Computed values

adsorbed iridium cluster of 4 atoms on clean TiN(100), most stable cluster geometry obtained, surface reaction not included; PBEsol (remark: the same calculation in r2SCAN+rVV10 missed its lab check); −E_form per atom of the adsorbed cluster, relative to isolated adatoms (positive = stable): 1.16 eV; energy required to detach a single atom from the cluster onto the bare surface as an isolated adatom: 1.99 eV; formation energy per metal atom (reference: bulk metal): 1.92 eV; cohesive energy per atom of the adsorbed cluster, including its bonding to the surface, vs. free atoms (positive = bound): 6.46 eV; splitting energy into 2-atom + 2-atom adsorbed clusters: 2.31 eV
Al_4 on bare Ge(100)-p(2×2) featuring buckled surface dimers, no passivation, most stable cluster geometry obtained, surface reaction not included; HSE06+D3(BJ)//r2SCAN+rVV10 (remark: the same calculation in r2SCAN+rVV10 missed its lab check); −E_form per atom of the adsorbed cluster, relative to isolated adatoms (positive = stable): 0.52 eV; cohesive energy per atom of the adsorbed cluster, including its bonding to the surface, vs. free atoms (positive = bound): 3.37 eV; splitting energy into 2-atom + 2-atom adsorbed clusters: -0.68 eV